Calculated properties

Ir2LiO6 (P321) by DFT-r2SCAN (remark: the magnetic order is undecided) → highest magnetic moment on any atom 0.26 Bohr magnetons, spontaneous magnetization 0.00 T, magnitude of the spin polarisation of the Fermi-level density of states 1 %, magnetic energy difference ΔE = E_other − E_FM (lowest-energy other order) -2 meV per magnetic atom
CuC3N7H4 (P-1) by r²SCAN+rVV10 → highest magnetic moment on any atom 0.55 Bohr magnetons, spontaneous magnetization 0.00 T, magnetic energy difference ΔE = E_other − E_FM (lowest-energy other order) -8 meV per magnetic atom
O48Pb16RhTi15 (I4mm) by DFT-r2SCAN (remark: the magnetic order is undecided) → highest magnetic moment on any atom 0.42 Bohr magnetons, spontaneous magnetization 0.01 T, magnetic energy difference ΔE = E_other − E_FM (lowest-energy other order) 0.0 meV per magnetic atom
kappa-FeHf9Mo4 by DFT-r2SCAN (remark: the magnetic order is undecided) → highest magnetic moment on any atom 0.95 Bohr magnetons, spontaneous magnetization 0.05 T, magnitude of the spin polarisation of the Fermi-level density of states 9 %, magnetic energy difference ΔE = E_other − E_FM (lowest-energy other order) -1 meV per magnetic atom
Mg5MnRh6 (Cmmm) by DFT-r2SCAN → highest magnetic moment on any atom 3.70 Bohr magnetons, spontaneous magnetization 0.00 T, magnitude of the spin polarisation of the Fermi-level density of states 0.00 %, magnetic energy difference ΔE = E_other − E_FM (lowest-energy other order) -75 meV per magnetic atom
AgAsF7 (Pnma) by r²SCAN+rVV10 → highest magnetic moment on any atom 0.48 Bohr magnetons, spontaneous magnetization 0.00 T, magnetic energy difference ΔE = E_other − E_FM (lowest-energy other order) -62 meV per magnetic atom
NiO2Zn (R-3m) by r²SCAN+U → highest magnetic moment on any atom 1.69 Bohr magnetons, spontaneous magnetization 0.00 T, magnetic energy difference ΔE = E_other − E_FM (lowest-energy other order) -6 meV per magnetic atom
BiCaNd (I4/mmm) by r²SCAN+rVV10 (remark: 4f moments left out; the magnetic order is undecided) → highest magnetic moment on any atom 0.26 Bohr magnetons, spontaneous magnetization 0.05 T, magnitude of the spin polarisation of the Fermi-level density of states 1 %, magnetic energy difference ΔE = E_other − E_FM (lowest-energy other order) 0.0 meV per magnetic atom